Simulation summary

SrH2O2 (Pnma), Sc substituting for Sr, 1 in 8
functional: GGA-PBEsol
remark: doubtful: the cell isn't fully relaxed
M_tot per cell: 0.938 μ_B
highest spin moment of any atom: 0.033 μ_B

Ag2InBSe4 (I-4), Bi substituting for Se, 1 in 16
functional: r2SCAN meta-GGA
M_tot per cell: 1 μ_B

CsSiP2O7F (P21, No. 4), gallium replacing silicon, substitution level 1/4
functional: PBEsol+D3(BJ)
M_tot per cell: 0.994 μ_B
highest spin moment of any atom: 0.098 μ_B

Mo3VSe8 (P-6m2), neutral Mo vacancy (site 2 of 2), 36-atom cell
functional: rVV10
remark: doubtful
M_tot per cell: 2.875 μ_B

K2SO3 (P-3m1), Cl substituting for O, 1 in 18
functional: DFT-LDA
M_tot per cell: 1 μ_B
highest spin moment of any atom: 0.591 μ_B

CsPH (P1, No. 1), neutral hydrogen-site vacancy (3-fold site), supercell size: 36 atoms
functional: vdW-DF-cx
M_tot per cell: 1 μ_B
highest spin moment of any atom: 0.457 μ_B

hcp Ag (P63/mmc, No. 194), substitutional manganese impurity, substitution level 1/36
functional: r2SCAN meta-GGA
remark: doubtful
M_tot per cell: 4.667 μ_B

rhombohedral BiFeO3 (R3c), Zr substituting for Fe, 1 in 8
functional: GGA-PBEsol
remark: doubtful: the moment doesn't fit the electron count, so bands are partly filled on this k-mesh
M_tot per cell: 4.54 μ_B
highest spin moment of any atom: 3.576 μ_B

Ruddlesden-Popper Ba2SnO4 (I4/mmm), C substituting for O (next to 1 Sn), 5% C
functional: GGA-PBEsol
M_tot per cell: 2 μ_B
highest spin moment of any atom: 1.150 μ_B

Cs2LiSb (Cmcm, No. 63), germanium replacing antimony, substitution level 1/8
functional: r2SCAN+rVV10
M_tot per cell: 1 μ_B
highest spin moment of any atom: 0.288 μ_B

Mg2BrI3 (Pm, No. 6), neutral iodine-site vacancy (site 3 of 3), supercell size: 24 atoms
functional: DFT-LDA
M_tot per cell: 0.952 μ_B
highest spin moment of any atom: 0.322 μ_B

VFe4AlSi2 (R-3m, No. 166), molybdenum replacing vanadium, substitution level 1/4
functional: r2SCAN meta-GGA
M_tot per cell: 0.999 μ_B
highest spin moment of any atom: 0.341 μ_B